DFT results

With ωB97M-V/SMD//B3LYP-D4, we obtain for the aqueous reaction of water with the SiO2 model cluster SiF3-OSi(OH)3 that breaks the Si–O bond (1 further explicit water, in pure water, associative path) (remark: this method missed its lab check) an electronic energy of the fourth transition state relative to the separated reactants (Si-O breaks) of -15.0 kJ/mol and an electronic energy of the product complex relative to the separated reactants of -24.4 kJ/mol.
With ωB97M-V/SMD//B3LYP-D4, we obtain for the aqueous cleavage of the Si-P bond of SiH2(OH)-PH2 (a cluster model of phosphorus-doped silicon) by HF with H3O⁺ (3 further explicit waters, etchant at 1 mol/L, its parts already together, associative path) (remark: this method missed its lab check) an electronic energy of the fourth transition state relative to the separated reactants (Si-P breaks, Si-O breaks and H transfer) of -61.0 kJ/mol and an electronic energy of the product complex relative to the separated reactants of -124.9 kJ/mol.